Computed values

* AgAuS2 (C2/m, monoclinic), (010) plane strained biaxially by +1.5%: r2SCAN+D3(BJ) optical reflectance for 589 nm light 41.93 %, refractive index at a wavelength of 589 nm 2.998, optical constant k at λ = 589 nm 2.160, refractive index at a wavelength of 193 nm 1.893, optical constant k at λ = 193 nm 2.063
* MgAl2PbO6 (P-3m1, trigonal): r2SCAN+D3(BJ) optical reflectance for 589 nm light 7.935 %, refractive index at a wavelength of 589 nm 1.763, optical constant k at λ = 589 nm 0.161, refractive index at a wavelength of 193 nm 2.044, optical constant k at λ = 193 nm 0.471